DFT results

When AlRh3O6 (R3) is calculated with DFT-HSE06, the calculated bandgap is 3.1 eV.

We ran DFT-HSE06 on rhombohedral Sr₃(BO₃)₂ (R3̄c) and found that its calculated bandgap is 6.4 eV.

We ran DFT-r2SCAN on orthorhombic WMo₂N₃ (Amm2) and found that its calculated bandgap is 0.0 eV.

We ran DFT-r2SCAN on orthorhombic Sr₂ZnGeS₅ (Cmce) and found that its calculated bandgap is 2.3 eV.

When rhombohedral Pd₂SnF₁₂ (R3̄) is calculated with DFT-HSE06, the calculated bandgap is 3.6 eV.

When hexagonal MnGeO₃ (P6₃/mmc) is calculated with DFT-HSE06, the calculated bandgap is 1.5 eV.

We ran DFT-HSE06 on orthorhombic Sr₃ScInSb₄ (Pnnm) and found that its calculated bandgap is 0.9 eV.

We ran DFT-HSE06 on monoclinic KBC₂O₆ (C2) and found that its calculated bandgap is 7.6 eV.

We ran DFT-HSE06 on K2SiO3 (Cmcm) and found that its calculated bandgap is 5.6 eV.

We ran r²SCAN+U on FeVSiO5 (P4122) and found that its calculated bandgap is 1.2 eV.

When monoclinic Ca₂MnV₃O₆ (C2/m) is calculated with DFT-r2SCAN, the calculated bandgap is 1.2 eV.

When monoclinic Mo₂SiO₅ (C2/m) (treated as non-magnetic) is calculated with DFT-r2SCAN, the calculated bandgap is 0.5 eV.

We ran DFT-HSE06 on triclinic BaCl₂F₇ (P1) and found that its calculated bandgap is 4.7 eV.

We ran r²SCAN+rVV10 on orthorhombic La₂SiN₂S₂ (C222₁) and found that its calculated bandgap is 0.0 eV.

When trigonal CdMn₃S₄ (P3m1) is calculated with r²SCANh, the calculated bandgap is 3.1 eV.

When orthorhombic VMoF₈ (Amm2) is calculated with r²SCAN+U+rVV10, the calculated bandgap is 1.2 eV.

When Co2Mn2Si3PN8 (P-4) is calculated with DFT-r2SCAN, the calculated bandgap is 0.1 eV.

When tetragonal Bi₂InO₂S₂Cl (I4mm) is calculated with DFT-HSE06, the calculated bandgap is 1.5 eV.

We ran r²SCAN+U on tetragonal Cu₃Be₂O₅ (P4̄m2) and found that its calculated bandgap is 1.1 eV.

We ran r²SCAN+U on triclinic NiFe₂SiO₆ (P1̄) and found that its calculated bandgap is 2.4 eV.

When orthorhombic Li₂BeGeO₄ (C222₁) is calculated with DFT-HSE06, the calculated bandgap is 6.4 eV.

When monoclinic Al₃C₂ (C2/m) is calculated with DFT-r2SCAN, the calculated bandgap is 0.0 eV.

We ran DFT-r2SCAN on Ti2CoNi (Pm-3m) and found that its calculated bandgap is 0.0 eV.

We ran HSE06 with spin-orbit coupling on monoclinic Tl₃SrBiTe₄ (Cm) and found that its calculated bandgap is 0.3 eV.